{"compound": "(-111) surface of monoclinic ZrO2, originally clean, then F-substituted (O replaced by 2 F, 10.5 per nm²)", "system": "recoil ejection of ZrF from the surface, outward-normal kick to the whole ZrF group incl. shared ligands, 3 Zr-O, 4 Zr-F and 1 F-Zr bonds to the surface, Zr 4.33 Å below the highest atom, 1.33 nm² cell, 0 K", "method": "r2SCAN", "mean partial charge from Bader analysis on the fluorine attached to it before momentum transfer [e]": -0.78, "mean partial charge from Bader analysis on the oxygen attached to it before momentum transfer [e]": -1.31, "mean partial charge from Bader analysis on the zirconium attached to it before momentum transfer [e]": 2.80}
{"compound": "(-111) surface of monoclinic HfO2, originally clean, then F-substituted (O replaced by 2 F, 3.1 per nm²)", "system": "recoil ejection of HfF from the surface, outward-normal kick to the whole HfF group incl. shared ligands, 4 Hf-O, 2 Hf-F and 1 F-Hf bonds to the surface, Hf 1.78 Å below the highest atom, 1.31 nm² cell, 0 K", "method": "r2SCAN", "mean partial charge from Bader analysis on the fluorine attached to it before momentum transfer [e]": -0.77, "mean partial charge from Bader analysis on the hafnium attached to it before momentum transfer [e]": 2.66, "mean partial charge from Bader analysis on the oxygen attached to it before momentum transfer [e]": -1.29}